{"compound": "Al1 In5 P6", "space_group": "Pmm2, no. 25", "method": "LAK", "calculated largest energy gap near the Fermi level [eV]": 1.900, "calculated E_LUMO − E_HOMO [eV]": 1.900}
{"compound": "Ba1 Ir1 O6 Rh1", "space_group": "P312, no. 149", "system": "neutral rhodium interstitial, 27-atom cell, from the pure elements", "method": "vdW-DF3-opt1", "remark": "doubtful: it includes the strain energy of another functional's geometry", "E_form [eV]": -0.67}
{"compound": "(010) C2 Ti1 V2 surface", "space_group": "Immm, no. 71", "system": "6.0 Å film", "method": "LDA", "N(E) within ~0.2 eV of EF [states/eV per atom]": 0.740}
{"compound": "Hf3Ni4Si4", "space_group": "Immm", "system": "Y substituting for Hf (6-fold site), 1 in 9", "method": "HSE06", "substitutional energy [eV]": 0.02}
{"compound": "(11-20) ordered Ca2NCl0.5I0.5 surface", "space_group": "R-3m, no. 166", "system": "5.5 Å film", "method": "HSE06", "average nearest-neighbor distance ⟨dNN⟩ [Å]": 2.482, "slab thickness d between the centres of the outermost atoms [Å]": 5.002, "minimum nearest-neighbour distance [Å]": 2.174}
{"compound": "ordered LaNi2In0.5Ga1.5", "space_group": "P-4m2, no. 115", "system": "neutral nickel-on-gallium antisite defect (4-fold site), 30-atom cell", "method": "MS1", "N(E) within ~0.4 eV of EF [states/eV per atom]": 0.760}
{"compound": "Cd1 Pb3 Se1 Te3", "space_group": "Pmmm, no. 47", "system": "neutral lead-on-tellurium antisite defect (site 1 of 2), 32-atom cell, from the pure elements", "method": "PBEsol", "remark": "doubtful", "E_form [eV]": 1.74}
{"compound": "Au2 Ba3 Ge4", "system": "(001)-oriented film, about 9 Å thick (on the ordered crystal's own axes)", "method": "HSE06", "calculated energy band gap [eV]": 0.00}
{"compound": "O4 Sn1 Sr2", "space_group": "P42/ncm, no. 138", "system": "gadolinium-on-strontium substitution, 1 in 8", "method": "PBEsol", "unit-cell parameter a [Å]": 5.839, "c [Å]": 12.30, "average nearest-neighbor distance at the 7-coordinate dopant site [Å]": 2.496, "ΔV_atom/V_atom [%]": 1.277}
{"compound": "ordered W0.5Mo0.5STe", "space_group": "Pm, no. 6", "method": "HSE06", "calculated minimum direct band gap [eV]": 1.448}
{"compound": "ordered Sn0.8Ge0.2S0.8Se0.2", "space_group": "Cm, no. 8", "system": "aluminum-on-tin substitution (site 1 of 4), 1 in 12", "method": "rMS-RPBEl", "remark": "doubtful: it includes the strain energy of another functional's geometry", "substitutional energy [eV]": -0.22}
{"compound": "Hg2SeTe", "space_group": "Pmn21", "system": "(110) surface, 12.0 Å film", "method": "r²SCAN", "ionization potential (IP) [eV]": 5.59}